Formula & Symmetry & System & Method & Remark & Result & lab value \\
\hline
Zn2GeP2Cl2 & C2 & - & PBE+D3(BJ) & - & theoretical Eg^dir 0.479 eV & - \\
Au2InGa2 & P63/mmc & - & r2SCAN meta-GGA & - & density of states within about 0.4 eV of the Fermi energy 0.321 states/eV per atom & - \\
wurtzite zinc monosulfide & P6₃mc & Cd-on-Zn substitution (CdZn), 1 in 18 & r2SCAN meta-GGA & - & length of lattice vector a 3.824 Å; c-axis length 6.274 Å; doped-site bond distance d_avg, averaged over the 4 nearest neighbours 2.505 Å; relative change in mean atomic volume 1.522 % & - \\
KTiSe₂ & R3m & - & HSE06 hybrid DFT & - & net spin moment 0.25 μB per atom & - \\
LaCu₂Si₂(100) slab & I4/mmm & 4.1 Å film & DFT (PBEsol) & - & E_surf 1.59 J m⁻² & - \\
InGaSeTe & P3m1 & - & DFT-LDA & - & Hill-averaged shear modulus GH 16.80 GPa; VRH-averaged elastic modulus E 42.20 GPa; C11 76.36 GPa; C12 23.95 GPa; C13 13.51 GPa & - \\
ZrTa₂C₃ & P-3m1 & Ti-on-Zr substitution (TiZr), 1 in 4 & DFT (PBEsol) & - & density of states within about 0.4 eV of the Fermi energy 0.308 states/eV per atom & - \\
barium monosulfide (BaS) & I4/mmm & Sb-on-S substitution (SbS), under +1% of biaxial strain in the (001) plane, 6.25% Sb & DFT (PBEsol) & - & net magnetic moment of the simulation cell (spin only) 1 μ_B; largest atomic spin magnetic moment 0.247 μ_B & - \\
Na₆TlBi & R-3m & neutral Na vacancy (VNa) (next to 1 Bi, 10 Na and 3 Tl), 32-atom cell, from the pure elements & DFT-LDA & doubtful: it includes the strain energy of another functional's geometry & E_form 0.51 eV & - \\
ordered Sn₀.₅Ge₀.₅S(010) slab & Cm & 4.0 Å film & DFT (PBE) & - & E_vac − E_VBM 4.91 eV & - \\
W3Ni & Pm-3m & (111) surface, 11.2 Å film & EAM (force field) & - & E_surf 2.08 J m⁻² & - \\
CoNi4Si10 & I4/mmm & As substituting for Si (site 3 of 3), 5% As & DFT (PBE) & - & length of lattice vector a 3.857 Å; c-axis length 27.11 Å; doped-site bond distance d_avg, averaged over the 10 nearest neighbours 2.610 Å; relative change in mean atomic volume 1.369 % & - \\
θ-aluminum(III) oxide(100) slab & C2/m & 5.8 Å film & rigid-ion Morse (force field) & - & E_surf 1.70 J m⁻² & Al2O3 (phase not stated): mean surface energy = 0.905 J/m² (polycrystal) \\
MgCu2-type SrAl₂ & - & neutral interstitial Al (Alᵢ), 24-atom cell, Al-rich & LAK & doubtful: it includes the strain energy of another functional's geometry & E_form 1.80 eV & - \\
BaBiS₂F & - & 2D sheet & DFT (PBEsol) & - & electron affinity (EA) 4.43 eV & - \\
TiSnS₄ & - & 2D sheet & r2SCAN+rVV10 & - & electron affinity (EA) 6.36 eV & - \\
TiSiC₂(11-20) slab & P6₃mc & 8.0 Å film & optB88-vdW & - & electron affinity (EA) 3.68 eV & - \\
SnPtSe₄ & P-3m1 & I-on-Se substitution (ISe) (next to 3 Sn), 1 in 16 & PBE+D3(BJ) & - & length of lattice vector a 3.820 Å; c-axis length 11.18 Å; doped-site bond distance d_avg, averaged over the 3 nearest neighbours 3.042 Å; relative change in mean atomic volume 4.488 % & - \\
wurtzite indium mononitride(11-20) slab & P6₃mc & 3.5 Å film & DFT-LDA & - & E_vac − E_VBM 5.70 eV & - \\
CuSn₄(110) slab & Ccce & 8.3 Å film & DFT (PBEsol) & - & density of states within about 0.2 eV of the Fermi energy 0.408 states/eV per atom & - \\
TiTaC(11-20) slab & P3m1 & 10.7 Å film & DFT (PBEsol) & - & WF 3.47 eV & - \\
Ta₃CN₂(010) slab & Imm2 & 9.0 Å film & DFT (PBEsol) & - & average nearest-neighbour interatomic distance 2.039 Å; slab thickness between the outermost nuclei 8.154 Å; shortest interatomic contact 1.963 Å & - \\
ordered Sn₀.₂₅Ge₀.₇₅ & R3m & In-on-Ge substitution (InGe) (next to 1 Ge and 3 Sn), 1 in 21 & PET-MAD-S 1.6 (machine-learned potential) & - & substitutional energy 0.56 eV & - \\
Hf₄SnGeSi₂O₁₆ & P-4m2 & neutral Sn-on-Hf antisite (SnHf) (site 3 of 3), 24-atom cell, from the pure elements & DFT (PBEsol) & doubtful: it includes the strain energy of another functional's geometry & E_form 6.27 eV & - \\